- SrFeN2, thin film exposing the (110) face, around 9 Å in thickness, indices relative to the ordered structure's axes: r²SCAN density of states within about 0.2 eV of the Fermi level 0.505 states/eV per atom
- Ti2Pd, (101) film, about 12 Å thick, with Bi for the outermost Ti: HSE06 density of states within about 0.2 eV of the Fermi level 0.547 states/eV per atom
- RhIn4(001) slab [P4/mmm], d_slab = 17.9 Å: r²SCAN+rVV10 density of states within about 0.2 eV of the Fermi level 0.459 states/eV per atom
- Sc3Zr2N4(10-11) slab [R-3m], d_slab = 5.5 Å: HSE06 density of states within about 0.2 eV of the Fermi level 0.280 states/eV per atom
- Ru3CoNi2(010) slab [Cm], d_slab = 6.5 Å: r²SCAN (remark: doubtful) density of states within about 0.2 eV of the Fermi level 1.158 states/eV per atom, spin polarisation near the Fermi level -8.82 %, largest spin moment on one atom 2.015 μB
- La4PdAg3(110) slab [P4/mmm], d_slab = 10.6 Å: r²SCAN+rVV10 (remark: doubtful) density of states within about 0.2 eV of the Fermi level 0.915 states/eV per atom
- TiIrCoAl(110) slab [P4mm], d_slab = 4.3 Å: HSE06 density of states within about 0.2 eV of the Fermi level 0.532 states/eV per atom
- TaNb2Al [P4/mmm], (110) surface, 7.2 Å film: HSE06 density of states within about 0.2 eV of the Fermi level 0.837 states/eV per atom
- AuIn2SnBi(11-20) slab [P3m1], d_slab = 9.0 Å: r²SCAN+SOC (remark: doubtful) density of states within about 0.2 eV of the Fermi level 0.362 states/eV per atom
- VPd5Cu4(101) slab [P4/mmm], d_slab = 11.8 Å: r²SCAN density of states within about 0.2 eV of the Fermi level 0.565 states/eV per atom, spin polarisation near the Fermi level 22.61 %, largest spin moment on one atom 1.915 μB
- titanium(II) telluride [Pnma]: PBEsol density of states within about 0.2 eV of the Fermi level 0.683 states/eV per atom
- FeGa2Al6 [P-62m]: r²SCAN+SOC density of states within about 0.2 eV of the Fermi level 0.261 states/eV per atom, largest spin moment on one atom 0.788 μB, largest orbital moment on one atom, in size 0.015 μB
- TiPdNiGa [F-43m]: HSE06 density of states within about 0.2 eV of the Fermi level 0.576 states/eV per atom, mean Fermi velocity 4.251 10⁵ m/s
- LaCuAuGe2(100) slab [I-4m2], d_slab = 4.3 Å: PBEsol density of states within about 0.2 eV of the Fermi level 0.376 states/eV per atom
- RuCuGa2(110) slab [P4/mmm], d_slab = 4.4 Å: TM density of states within about 0.2 eV of the Fermi level 0.612 states/eV per atom
- LaRuNiAs2 [P4/nmm]: PBEsol density of states within about 0.2 eV of the Fermi level 0.607 states/eV per atom, shear modulus (Hill average) 69.57 GPa, Young's modulus (Hill average) 180.0 GPa, elastic constant C11 221.1 GPa, elastic constant C12 122.2 GPa, elastic constant C13 100.7 GPa
- Pd2Au2Ag3 [C2/m]: MS-B86bl density of states within about 0.2 eV of the Fermi level 0.314 states/eV per atom
- AuBi, thin film exposing the (110) face, thickness ≈ 10 Å: HSE06 density of states within about 0.2 eV of the Fermi level 0.518 states/eV per atom
- Zr3Ag5, (110) film, about 7 Å thick: HSE06 density of states within about 0.2 eV of the Fermi level 0.457 states/eV per atom
- VW3Cr4(110) slab [P4/mmm], d_slab = 6.3 Å: r²SCAN+rVV10 density of states within about 0.2 eV of the Fermi level 1.101 states/eV per atom
- TaPt(110) slab [P4/nmm], d_slab = 14.2 Å: r²SCAN (remark: doubtful) density of states within about 0.2 eV of the Fermi level 0.611 states/eV per atom
- Cu2STe(110) slab [I-42d], d_slab = 7.7 Å: LDA density of states within about 0.2 eV of the Fermi level 0.532 states/eV per atom
- La2YRhPd2Sn3, (010) film, about 13 Å thick ({10-10} on the underlying hexagonal axes): SOGGA density of states within about 0.2 eV of the Fermi level 0.605 states/eV per atom
- CoCuInBi(110) slab [Pmc2_1], d_slab = 12.9 Å: PBEsol density of states within about 0.2 eV of the Fermi level 0.816 states/eV per atom
- AuCrTe2(10-10) slab [R-3m], d_slab = 4.6 Å: PBEsol density of states within about 0.2 eV of the Fermi level 0.509 states/eV per atom, spin polarisation near the Fermi level 89.54 %, largest spin moment on one atom 3.860 μB
- Zr5Ru4Cu(110) slab [P4/mmm], d_slab = 6.8 Å: PBEsol density of states within about 0.2 eV of the Fermi level 0.819 states/eV per atom
- WTi2VC4 [R3m], (11-20) surface, 4.5 Å film: r²SCAN+SOC density of states within about 0.2 eV of the Fermi level 0.513 states/eV per atom
- InGa4Bi [P6/mmm], (11-20) surface, 7.1 Å film: vdW-DF3-opt2 (remark: doubtful) density of states within about 0.2 eV of the Fermi level 0.408 states/eV per atom
- PtTa2S4Se2 [C2/m], sheet, 1 layer: HSE06+D3(BJ) density of states within about 0.2 eV of the Fermi level 0.115 states/eV per atom
- BaMgAuAg(11-20) slab [R3m], d_slab = 9.5 Å: HSE06 density of states within about 0.2 eV of the Fermi level 0.448 states/eV per atom
- CoNi2InSb [P-6m2]: PBEsol density of states within about 0.2 eV of the Fermi level 0.883 states/eV per atom, shear modulus (Hill average) 57.99 GPa, Young's modulus (Hill average) 153.8 GPa, elastic constant C11 243.2 GPa, elastic constant C12 157.1 GPa, elastic constant C13 65.96 GPa
- TiMoC(110) slab [I4_1md], d_slab = 7.5 Å: BEEF-vdW density of states within about 0.2 eV of the Fermi level 0.686 states/eV per atom